Computed values

1. ZnCd2Te3 (Cmc21): PET-MAD-S 1.6 (machine-learned potential) formation energy from the elements -0.6 eV per atom
2. clinopyroxene CaFeGe2O6: PBEsol formation energy from the elements -1.9 eV per atom
3. ordered Ba0.8Ca0.2F2 (I4/m): r²SCAN formation energy from the elements -4.2 eV per atom
4. GaAlNAs (P2221): HSE06 (remark: doubtful: it includes the strain energy of another functional's geometry) formation energy from the elements -0.4 eV per atom
5. 1T''-vanadium ditelluride: r2SCAN+D3(BJ) formation energy from the elements -0.4 eV per atom
6. Ge2Si2C (Cm): PBEsol formation energy from the elements 0.3 eV per atom
7. TiCoSi (P-62m): PBEsol formation energy from the elements -0.9 eV per atom
8. In2ZrI6 (R-3), 2D form, layer count 1: rVV10 formation energy from the elements -1.0 eV per atom
9. Sc4SbTe3 (I4/mmm): HSE06 (remark: doubtful: it includes the strain energy of another functional's geometry) formation energy from the elements -1.2 eV per atom
10. SrZnBiSb (I4/mmm): SG4 (remark: doubtful: it includes the strain energy of another functional's geometry) formation energy from the elements -0.5 eV per atom
11. ZrNb3C3 (R3m): r²SCAN formation energy from the elements -0.7 eV per atom
12. MgBi2Te4 (R-3m), sheet, 1 layer: PET-OMat-S+D3(BJ) (machine-learned potential) formation energy from the elements -0.3 eV per atom
13. Cu4Al3GaSe2Te6 (P1): N12 (remark: doubtful: it includes the strain energy of another functional's geometry) formation energy from the elements -0.3 eV per atom
14. Mg2Pd2Ag9Au3 (Amm2): r²SCAN formation energy from the elements -0.2 eV per atom
15. Ti2PtNiAl2 (P-6m2): PBEsol formation energy from the elements -0.7 eV per atom
16. MgYAg6 (C2/m): HSE06 formation energy from the elements -0.2 eV per atom